DFT results

Calculations on trigonal ZrTi2S3Se3 in P3m1, no. 156 with r2SCAN+D3(BJ) yield a formation energy of -1.52 eV per atom. Calculations on NbGeP in P4/nmm with RPA@r2SCAN yield a formation energy of -0.57 eV per atom. Calculations on tetragonal TaGaP in P4/nmm, no. 129 with PET-MAD-S 1.6 (machine-learned potential) yield a formation energy of -0.54 eV per atom. With BLYP, we obtain for Zr3Nb2TiN6 in P3m1 (remark: doubtful: it includes the strain energy of another functional's geometry) a formation energy of -1.61 eV per atom. With DFT (PBEsol), we obtain for hexagonal ScZrNi4Al2 in P-6m2, no. 187 a formation energy of -0.62 eV per atom. With rev-vdW-DF2, we obtain for Mg2BC2 in I4/mmm a formation energy of 0.09 eV per atom. Calculations on trigonal InAl2P2As in P3m1, no. 156 with DFT (PBEsol) yield a formation energy of -0.38 eV per atom. Calculations on Ga7P2N2Sb3 in R3m with DFT (PBEsol) yield a formation energy of 0.02 eV per atom. With hybrid DFT (HSE06), we obtain for tetragonal LiSrP in P4/nmm, no. 129 a formation energy of -1.09 eV per atom. Calculations on tetragonal Ti5W in P4/mmm, no. 123 with optB86b-vdW yield a formation energy of 0.07 eV per atom. With DFT (PBEsol), we obtain for NaLiS in P4/nmm a formation energy of -1.23 eV per atom. Calculations on hexagonal Nb2N in P6_3/mmc, no. 194 with hybrid DFT (HSE06) yield a formation energy of -0.73 eV per atom. Experimentally, Nb2N (phase not stated) has a formation enthalpy of -61.1 kcal/mol (298 K). Calculations on monoclinic Li2TeI3Br3 in Cm, no. 8 with r2SCAN+D3(BJ) yield a formation energy of -1.07 eV per atom. Calculations on Li3NbSe3Te in R3m with WC yield a formation energy of -0.88 eV per atom. With WC, we obtain for TaMoRhPt in Pmmm a formation energy of -0.49 eV per atom. Calculations on orthorhombic TiZnSi in Cmcm, no. 63 with DFT (LDA) yield a formation energy of -0.40 eV per atom. With hybrid DFT (HSE06), we obtain for Sc2TiCu3 in Cmmm (remark: doubtful) a formation energy of -0.19 eV per atom. With DFT (PBEsol), we obtain for rhombohedral NaNbO2 in R3m, no. 160 a formation energy of -2.33 eV per atom. Calculations on rhombohedral Cs3Rb2AuSb2 in R-3m, no. 166 with DFT (r2SCAN) yield a formation energy of -0.62 eV per atom. Calculations on trigonal Ga5Al3N7As in P3m1, no. 156 with DFT (PBEsol) yield a formation energy of -0.67 eV per atom. Calculations on tetragonal SrCaO2 in P4/nmm, no. 129 ((2,2) superlattice) with DFT (r2SCAN) yield a formation energy of -3.10 eV per atom. Calculations on rhombohedral Ga4AlPAs4 in R3m, no. 160 with DFT (PBEsol) yield a formation energy of -0.35 eV per atom. Calculations on tetragonal BaTeSe2 in P4mm, no. 99 with hybrid DFT (HSE06) (remark: doubtful: it includes the strain energy of another functional's geometry) yield a formation energy of -1.11 eV per atom. With hybrid DFT (HSE06), we obtain for hexagonal Mg4Pt2GaSi in P-6m2, no. 187 a formation energy of -0.74 eV per atom. Calculations on Ti2ZnGe in P4/mmm with DFT (r2SCAN) yield a formation energy of -0.44 eV per atom. With SCAN, we obtain for orthorhombic SrPdNi in Imma, no. 74 (remark: doubtful: it includes the strain energy of another functional's geometry) a formation energy of -0.30 eV per atom. With DFT (r2SCAN), we obtain for tetragonal Cu2AgAlS4 in I-42m, no. 121 a formation energy of -0.56 eV per atom. With DFT (LDA), we obtain for monoclinic Sc2AlGaN4 in C2/m, no. 12 (remark: doubtful: it includes the strain energy of another functional's geometry) a formation energy of -1.58 eV per atom. Calculations on trigonal CdGa2GeO6 in P-3m1, no. 164 with rVV10 yield a formation energy of -1.57 eV per atom. Calculations on cubic RhCo7 in Fm-3m, no. 225 with DFT (PBEsol) yield a formation energy of 0.06 eV per atom. Calculations on trigonal Nb3RuN4 in P-3m1, no. 164 with DFT (r2SCAN) yield a formation energy of -0.79 eV per atom. With RPA@r2SCAN, we obtain for orthorhombic Ir2Ni in Immm, no. 71 a formation energy of 0.00 eV per atom.